Simulation summary

[the bands' velocities (r2SCAN, with PBEsol's spin-orbit correction)] Sc2AsTe (R-3m): ħω_p (r2SCAN, incl. any SOC correction) = 3.74 eV
[DFT (PBEsol)] TiTa3 intermetallic (R3m, rhombohedral): cell volume per atom = 17.4 Å^3/atom
[Boltzmann equation in PET-MAD, on a structure that the potential relaxed and DFT didn't, with Mg's mass set to 54.9] ordered Mg0.5Hg0.5S (P3m1, trigonal), temperature: 300, mass of: Mg, mass: 54.9: average lattice thermal conductivity at 300 K from the Boltzmann transport equation (machine-learned potential, mass of one element changed) = 2.27 W m-1 K-1, largest eigenvalue of the κ_l tensor at 300 K (Peierls–Boltzmann equation, machine-learned force field, mass of one species rescaled) = 3.04 W m-1 K-1, lowest directional κ_L at 300 K from the phonon Boltzmann transport equation using a machine-learning interatomic potential, with one element's mass modified = 0.73 W m-1 K-1, κ_L,max/κ_L,min at 300 K with the mass of one element altered (MLIP, BTE) = 4.15, mean lattice thermal conductivity κ_l at 300 K from Boltzmann transport using an ML potential, with all elements monoisotopic and one assigned a different mass = 2.34 W m-1 K-1, mean relative phonon linewidth at 300 K (BTE, machine-learning potential, one element's mass changed) = 4.56 %
[AMSET without the carriers' screening of phonons (r2SCAN's bands fitted to HSE06's, with spin-orbit coupling)] Na3HTe (Pnma, orthorhombic): hole mobility at 900 K (AMSET) = 0.0 cm²/(V s), AMSET-calculated p-type power factor maximized over carrier concentration at 900 K = 1.2 μW/(cm K²), thermoelectric power from AMSET for 10¹⁹ holes/cm³ at 900 K = 579 uV/K, peak p-type ZT at 900 K with an assumed lattice thermal conductivity = 0.10, AMSET hole mobility along the second-best axis at 900 K = 0.0 cm²/(V s), Fröhlich scattering rate for holes in the pristine material at 900 K = 1481.9 per ps
[hybrid DFT (HSE06)] indium gallium nitride In4Ga3N7 (P31, trigonal): calculated energy gap = 1.32 eV
[DFT (PBEsol)] magnesium nickel hydride MgNi2H4 (Cmcm, orthorhombic): K_0 = 123 GPa
[r2SCAN, for the best-conducting or the mean polarisation] In6Ga intermetallic (Pbcm, orthorhombic): energy ħω_pl of the lowest plasma resonance (highest-conductivity or mean polarisation) = 11.33 eV
[hybrid DFT (HSE06)] B4As3P (I-42m, tetragonal), temperature: 300: κ_L along the highest-κ_L direction (BTE, HSE06, 300 K) = 370.30 W m-1 K-1, isotopically pure mean κ_L at 300 K (HSE06, BTE) = 379.71 W m-1 K-1, τ_4ph⁻¹/τ_tot⁻¹ for heat-carrying phonons at T = 300 K (HSE06, Boltzmann equation) = 6.0 %, phonon MFP at 50% of cumulative κ_L at 300 K from the HSE06 Boltzmann transport equation = 649.2 nm, phonon thermal conductivity along a at 300 K from the BTE with HSE06 force constants = 370.30 W m-1 K-1, κ_ph,b (300 K, HSE06 BTE) = 370.30 W m-1 K-1